DFT results

Formula	Case	Theory	Remark	log10 of the desorption rate constant of the gaseous product in s⁻¹ at 250 °C
OH-terminated amorphous SiO2 (4.1 OH nm⁻²)	reaction O-H* + HfCl4 → O-HfCl3* + HCl at a full inhibitor layer of trimethoxy(propyl)silane (bound by Si(nPr)(OMe)3 + H* → SiC5H13O2* + CH4O; 2.8 per nm²), less one molecule per cell,, lateral cell area 1.45 nm², under 10 Pa of gas	transition-state theory on optB88-vdW//r2SCAN+rVV10	not checked against measurements; one patch of a glass that a learned potential made; the separated products may be too high; the slab has a lower form; with estimated vibrations	12.9